Calculated properties

Task: estimate the r2SCAN+rVV10 result for I-Cu2WSe4 (at 300 K).
Answer: frequency below which heat is carried in 100 nm grains (50%) 46 cm-1 and frequency below which heat is carried in 100 nm grains (90%) 100 cm-1

Q: What does r2SCAN meta-GGA give for CuRhSnSe4 [Imma] (at 600 K)?
A: The frequency below which heat is carried in 100 nm grains (50%) is 43 cm-1 and the frequency below which heat is carried in 100 nm grains (90%) is 108 cm-1.

Task: estimate the r2SCAN meta-GGA result for Ca1 Mg3 O12 Si4 [C2] (at 300 K).
Answer: frequency below which heat is carried in 100 nm grains (50%) 112 cm-1 and frequency below which heat is carried in 100 nm grains (90%) 343 cm-1

Task: estimate the r2SCAN+rVV10 result for As1 Ga3 Se2 Te1 [Cm] (at 300 K).
Answer: frequency below which heat is carried in 100 nm grains (50%) 58 cm-1 and frequency below which heat is carried in 100 nm grains (90%) 98 cm-1